Computed values

Q: What does DD-RSH-CAM give for Li on Al's site in YAG (Y3Al5O12) in Ia-3d (on the 24d site with 4 O neighbours at a mean 1.77 Å) (remark: this charge state isn't settled)?
A: The closest lithium–oxygen distance, charge state +4 is 1.79 Å and the displacement of Li from the lattice site in charge state +4 is 1.75 Å.